First-principles data

Crystal; Space group; Case; Functional; Remark; Result
Mg-La-Pd compound MgLaPd2; No. 166; -; MACE-MPA-0 (machine-learned potential); -; lowest ω_opt(Γ) (< 0 if imaginary) 79.61 cm⁻¹
BaCaHf2O6 (barium calcium hafnium oxide); No. 44; -; DFT (r2SCAN); -; "lowest ω_opt(Γ) (< 0 if imaginary) -65.09 cm⁻¹; average high-frequency dielectric constant 4.221; static refractive index n(0) averaged over directions 2.055"
InAlSb2 (indium aluminum antimonide); No. 115; (001)-plane biaxial strain: +1.6%; DFT (PBEsol); -; lowest ω_opt(Γ) (< 0 if imaginary) 39.90 cm⁻¹
Ga2AlInP4 (gallium aluminum indium phosphide); No. 38; -; DFT (PBEsol); -; lowest ω_opt(Γ) (< 0 if imaginary) 61.48 cm⁻¹
HgMg4S5 (mercury magnesium sulfide); No. 119; -; r2SCAN+D4; -; "lowest ω_opt(Γ) (< 0 if imaginary) 31.83 cm⁻¹; average high-frequency dielectric constant 4.419; static refractive index n(0) averaged over directions 2.102; birefringence n∥ − n⊥ relative to the optic axis -0.049"
alpha-VIr; Cmmm; -1.5% uniaxial strain along [100]; SevenNet-l3i5 (machine-learned potential); doubtful: it relaxed to a cell whose proportions differ from the given one's by over 8%; lowest ω_opt(Γ) (< 0 if imaginary) 38.15 cm⁻¹
Ba2SrCaO4 (barium strontium calcium oxide); No. 10; -; r2SCAN+D3(BJ); -; "lowest ω_opt(Γ) (< 0 if imaginary) 66.15 cm⁻¹; average high-frequency dielectric constant 3.797; static refractive index n(0) averaged over directions 1.948"
V4LiCuC2 (vanadium lithium copper carbide); No. 187; -; PET-MAD-S 1.6 (machine-learned potential); -; lowest ω_opt(Γ) (< 0 if imaginary) 45.64 cm⁻¹